Computed values

formula  space group  functional  result
yttrium iridium oxide (YIr2O6)  P-31m, No. 162  Boltzmann equation in r2SCAN  coherence fraction κ_C/(κ_P + κ_C) at 300 K from r2SCAN BTE calculations 2.18 %; average frequency-normalised phonon broadening at 300 K at the r2SCAN level 1.0 %
tin phosphide (SnP3)  R-3m, No. 166  r2SCAN+rVV10  G-modulus 31 GPa; elastic modulus (E) 77 GPa
PbTi2O6  C2/m  HSE  computed energy band gap 2.37 eV
Sr2ScSbO6  P21/c  HSE  average volume per atom 13.0 Å3/atom